We ran PET-OMat-S (machine-learned potential) on a sheet of TaNbS2Se2 (C2/m) (1 layer) (remark: doubtful: it includes the strain energy of another functional's geometry) and found that its enthalpy of formation is -0.9 eV/atom.
We ran PET-OMAD-S (machine-learned potential) on ZrTiO4 (I41/a) and found that its volume per atom is 11 Å³ per atom.
We ran PBE+D3(BJ) on an ultrathin sheet of monoclinic BiSb3Se2Te4 (Cm, no. 8) (layer number N = 1) and found that its EA is 4.3 eV.
We ran r2SCAN on a N-on-O substitution (NO) (6-fold site) in monoclinic RbNaH2O2 (Pm, no. 6) (site fraction 1/12) and found that its net magnetic moment of the simulation cell (spin only) is 1 Bohr magnetons and its maximum atom-resolved spin moment is 0.618 Bohr magnetons.